- surface-fluorinated monoclinic HfO2(001) bearing 7.6 bridging fluorine atoms per square nanometer, C atom (bonded to 3 H and C; C-C 1.53 Å) of intact adsorbed ZnEt2, coverage = 0.95/nm2: r2SCAN ΔSCF on r2SCAN+rVV10 geometries (remark: not checked against measurements; one of several forms of this termination; the surface is metastable, as it has a lower form) core-level C 1s binding-energy shift relative to C bonded to 3 H and C in gaseous ZnEt2 -0.28 eV, initial-state part of the C 1s shift (relative to C bonded to 3 H and C in gaseous ZnEt2) 0.99 eV, final-state contribution to the C 1s core-level binding-energy shift relative to C bonded to 3 H and C in gas-phase ZnEt2 -1.27 eV
- (101)-oriented α-cristobalite SiO2 with a single-silanol surface concentration of 4.9 × 10¹⁴ cm⁻², C atom (in C4H13N2OZr; bonded to 3 H and N; C-N 1.45 Å) of the adsorbed product of the step O-Zr(NMe2)3* + H2O → O-Zr(NMe2)2(OH)* + HNMe2 (earlier: Zr(NMe2)4 binds at O-H and loses NMe2 as HNMe2), coverage = 0.61/nm2: r2SCAN ΔSCF on r2SCAN+rVV10 geometries (remark: not checked against measurements; the product may have lower forms) core-electron binding-energy shift, C 1s, relative to C bonded to 3 H and N in Zr(NMe2)4 gas, averaged over 8 such sites 0.75 eV, initial-state part of the C 1s shift (relative to C bonded to 3 H and N in gaseous Zr(NMe2)4, a mean over 8 such atoms) 1.23 eV, core-hole screening (final-state) term of the C 1s binding energy shift w.r.t. C with 3 H and one N neighbors in gas-phase TDMAZ, a mean over 8 such atoms -0.48 eV
- bare α-Al2O3(0001), C atom (bonded to 3 H and Si; one of 3 alike) of intact adsorbed SiMe3(NMe2), coverage 0.73 per nm²: PBEsol ΔSCF on r2SCAN+rVV10 geometries (remark: not checked against measurements) shift in carbon 1s binding energy from its value for C bonded to 3 H and one Si in N,N-dimethyltrimethylsilylamine vapour -0.29 eV